First-principles data

compound & space group & case & method & remark & result \\
\hline
2H-AlN & - & Hf_Al-Mg_Al pair, charge +1, spin 1/2, about Cs symmetry, nucleus: Al with 4 N at 1.87 to 1.91 Å, 1.91 Å from the atom with the most spin & DD-PBE0 on HSE06 geometries & - & quadrupole coupling eQVzz/h of ²⁷Al 5.63 MHz; net spin on the atom (in its Voronoi cell) -0.004 electrons \\
corundum (Al2O3) & - & Zr_Al-Zr_Al pair, charge +1, spin 1/2, about D3 symmetry, nucleus: Al with 6 O at 1.83 to 2.01 Å, 3.51 Å from the atom with the most spin, mean of 6 alike & PBEsol on HSE06 geometries & - & quadrupole coupling eQVzz/h of ²⁷Al -3.57 MHz; net spin on the atom (in its Voronoi cell) 0.001 electrons \\
zircon-type HfSiO4 & - & Al_Si-Si_Hf pair, charge 0, spin 1/2, about C1 symmetry, nucleus: Al with 4 O at 1.73 to 1.87 Å, part of the defect, 1.87 Å from the atom with the most spin & DD-PBE0 on HSE06 geometries & a lower, rearranged state exists; the sign means little, as η is near 1 & quadrupole coupling eQVzz/h of ²⁷Al 7.88 MHz \\
sinoite (Si2N2O) & - & Al_Si-B_Si pair, charge 0, spin 1, about C1 symmetry, nucleus: Al with 1 O at 1.70 Å and 3 N at 1.81 to 1.93 Å, part of the defect, 1.93 Å from the atom with the most spin & r²SCAN on HSE06 geometries & - & quadrupole coupling eQVzz/h of ²⁷Al 9.28 MHz; net spin on the atom (in its Voronoi cell) -0.003 electrons \\
HfZrO4 & No. 7 & Al_Zr-Ta_Hf pair, polar orthorhombic phase, Hf and Zr in alternate (001) planes, charge -1, spin 1/2, about C1 symmetry, nucleus: Al with 5 O at 1.82 to 2.06 Å, part of the defect, 3.86 Å from the atom with the most spin & HSE06 & - & quadrupole coupling eQVzz/h of ²⁷Al 6.89 MHz; field-gradient asymmetry η 0.70; net spin on the atom (in its Voronoi cell) 0.000 electrons \\
bixbyite In2O3 & Ia-3 & Al on In's site next to Ga on In's site, charge +1, spin 1/2, on the In site with 6 O at a mean 2.18 Å and the In site with 6 O at a mean 2.19 Å, about C1 symmetry, nucleus: Al with 6 O at 1.91 to 2.05 Å, part of the defect, 1.96 Å from the atom with the most spin & DD-PBE0 on HSE06 geometries & - & quadrupole coupling eQVzz/h of ²⁷Al 3.80 MHz; net spin on the atom (in its Voronoi cell) -0.009 electrons \\
rutile SnO2 & - & Al_Sn-Al_Sn pair, charge -1, spin 1/2, about Cs symmetry, nucleus: Al with 6 O at 1.89 to 2.11 Å, part of the defect, 2.11 Å from the atom with the most spin & r²SCAN on HSE06 geometries & - & quadrupole coupling eQVzz/h of ²⁷Al -3.24 MHz; net spin on the atom (in its Voronoi cell) -0.008 electrons \\